At the HSE06 level, an atomically thin sheet of PtTe<sub>2</sub> shows a computed direct band gap of 1.531 eV.
According to r2SCAN+rVV10, MoSTe (P3m1) ((0001)-plane biaxial strain: -2%) (remark: doubtful: the gap is so narrow that the bands may be crossed or inverted) has a computed direct band gap of 0.660 eV.